Computed values

- Mg5Te4S(118) slab [I-4m2]: r2SCAN+rVV10 surface formation energy 0.55 J/m^2
- Ba2Ca2Bi3(100) slab [C2/m]: r2SCAN+rVV10 surface formation energy 0.52 J/m^2
- Ce2SbTe(111) slab [P4/mmm]: r2SCAN+rVV10 surface formation energy 0.95 J/m^2
- Fe13Ir3(112) slab [P4/mmm]: r²SCAN surface formation energy 2.68 J/m^2
- CaPdSb [Pnma], (210) surface: r²SCAN surface formation energy 0.80 J/m^2
- Y3ZrO6 [R-3], (11-20) surface: r2SCAN+rVV10 (remark: may be polar) surface formation energy 1.23 J/m^2
- ZrNb2C3(010) slab [Immm]: r²SCAN surface formation energy 1.60 J/m^2
- Ti3ZnC2 MAX phase(0001) slab: r²SCAN surface formation energy 1.77 J/m^2
- Ho2Tl3(100) slab [P4/m]: r²SCAN surface formation energy 0.84 J/m^2
- ThRu3C(211) slab [Pm-3m]: r2SCAN+rVV10 surface formation energy 2.69 J/m^2
- InAl7N8(001) slab [Cm]: r2SCAN+rVV10 surface formation energy 2.30 J/m^2
- beta′-TaRu(101) slab: r²SCAN surface formation energy 2.13 J/m^2
- SrAu4Cd2(111) slab [I4/mmm]: r²SCAN surface formation energy 0.81 J/m^2
- Hg2CdSeS2(010) slab [Cmc21]: r²SCAN (remark: perhaps lowered by a distortion) surface formation energy 0.24 J/m^2
- GdMgAu(10-11) slab [P-62m]: r²SCAN surface formation energy 1.12 J/m^2
- chalcopyrite ZnSnP2(103) slab: r²SCAN surface formation energy 0.91 J/m^2
- Nb5Si3(112) slab [I4/mcm]: GGA-PBEsol surface formation energy 2.53 J/m^2
- Pr3BiO6 [R-3], (0001) surface: r²SCAN surface formation energy 0.78 J/m^2
- Tl2O3(11-26) slab [R-3c]: r²SCAN surface formation energy 0.90 J/m^2
- Ca2NdNbO6 [P21/c], (010) surface: r²SCAN surface formation energy 1.11 J/m^2
- LaPd6As4 [P-6m2], (10-10) surface: r²SCAN surface formation energy 0.72 J/m^2
- AgCu2PTe4(110) slab [I-42m]: r2SCAN+rVV10 (remark: perhaps lowered by a distortion) surface formation energy 0.48 J/m^2
- AlF3 [C2/m], (001) surface: r²SCAN surface formation energy 0.03 J/m^2
- Co2AuTe4 [Fd-3m], (311) surface, no spin: r2SCAN+rVV10 surface formation energy 0.82 J/m^2
- LiCu2Si(111) slab [Fm-3m]: r²SCAN surface formation energy 1.08 J/m^2
- Zr2WO6 [C2/m], (11-1) surface: r2SCAN+U+rVV10 surface formation energy 1.25 J/m^2
- defect chalcopyrite HgIn2Te4(102) slab: r2SCAN+rVV10 surface formation energy 0.46 J/m^2
- TlAuBr4 [C2/c], (10-3) surface: r2SCAN+rVV10 surface formation energy 0.26 J/m^2
- Cu16Cd8Si7CSe24S8 [Cm], (111) surface: r²SCAN surface formation energy 0.41 J/m^2
- Cu2Mn(AsO4)2(001) slab [P-1]: r2SCAN+U surface formation energy 0.52 J/m^2
- Nb4Ge2C(331) slab [Fd-3m]: r²SCAN surface formation energy 2.08 J/m^2
- Fe3Al2Si(10-13) slab [P-3m1]: r²SCAN surface formation energy 1.83 J/m^2